First-principles data

1. Ni6Sc2B [Fm-3m, No. 225], gallium-on-boron substitution (Ga_B), 1 in 4: r2SCAN+SOC (remark: doubtful: the average over energy may be far from the value at the Fermi level itself, and can even change the other way) density of electronic states g(E) within roughly 0.4 eV on either side of the Fermi level 0.492 states/eV per atom